r2SCAN meta-GGA run on tetragonal SnO2 (P42/mnm) with 4.17% of the Sn atoms replaced by P (1.1×10²¹ cm⁻³), periodic dopants in charge state q = 0, undoped lattice parameters from r2SCAN, w/o SOC (remark: the same calculation in HSE06 missed its lab check) finished: theoretical change in the band gap (undoped host with as many electrons in jellium) = -0.007 eV, rise of the absorption edge (undoped host with as many electrons in jellium) = 1.483 eV, optical effective mass (undoped host with as many electrons in jellium) = 0.405 m_e, unscreened plasma energy (undoped host with as many electrons in jellium) = 1.98 eV
DFT (PBEsol) run on tetragonal LaOsSi3 (space group I4mm), after r2SCAN structural relaxation finished: mean Fermi velocity = 5.79 ×10⁵ m/s
rev-vdW-DF2 run on H-transfer step from adsorbed CH3C(O)2CHC(CH2)O to the Mo(111) surface, CH3C(O)2CHC(CH2)O* → CH3C(O)2CC(CH2)O* + H* (remark: not checked against measurements) finished: reaction energy (each species adsorbed separately) = -0.09 eV
r2SCAN+rVV10 run on clean AlAs(110) surface, reaction Sn (adatom) + Al (top layer) → Sn (top layer) + Al (adatom) (an adatom's exchange into the top layer), in-plane supercell area 1.36 nm² (remark: not checked against measurements) finished: reaction energy = 0.65 eV
r2SCAN+rVV10 run on glassy TiO2, reaction Ti-O + H2O → Ti-OH + H-O of one molecule with one Ti-O bond, in the pre-reaction complex at one representative 2.02 Å Ti–O bond, attacked Ti coordinated by 6 O, leaving O by 3 Ti at 101° and 138° to that bond (remark: a learned potential made the glass; other bonds change too) finished: distance from the attacked Ti to the leaving O = 2.11 Å, distance from the attacked Ti to the molecule's O = 2.63 Å, distance from the molecule's O to the transferred H = 1.04 Å, distance from the leaving O to the transferred H = 3.24 Å
transition-state theory with Eckart tunneling on ωB97M-V//ωB97X-D3(BJ) run on gas-phase reaction MoOF4 + Si(NH2)4 → MoO(NHSi(NH2)3)F3 + HF, second reactant: a molecular model of an amino group; surface modeled: silicon nitride (remark: not checked against measurements; part of the path wasn't followed, so the barrier may be higher) finished: log10 of the reaction probability per collision (100 °C, high-pressure limit) = -7.3, log10 of the reaction probability per collision (200 °C, high-pressure limit) = -6.8, log10 of the reaction probability per collision (300 °C, high-pressure limit) = -6.4, log10 of the reaction probability per collision (400 °C, high-pressure limit) = -6.2
TASK on r2SCAN+rVV10 geometries run on 2H-MoS2 (P63/mmc) with V on 4.17% of the Mo sites (7.7×10²⁰ cm⁻³), bulk layered crystal, periodic array of neutral dopants, at the undoped r2SCAN+rVV10 lattice, no spin-orbit coupling (remark: not checked against measurements) finished: Fermi level below the valence band edge = 0.364 eV, Fermi level below the conduction band edge = 1.529 eV
LAK on r2SCAN geometries run on non-crystalline InGaZnO4, O atom (bonded to 1 In, 2 Ga and 1 Zn; 2.65 Å from the defect) at an O vacancy holding two H (charge +2; as one H on metal and a hydroxyl; the missing O was bonded to 3 In and 1 Zn; nearest metals Zn at 1.7 Å, In at 2.2 Å, In at 2.3 Å, In at 2.5 Å and Zn at 3.0 Å) (remark: such values missed their lab check; a learned potential made the glass) finished: quadrupole coupling C_Q of ¹⁷O = 1.27 MHz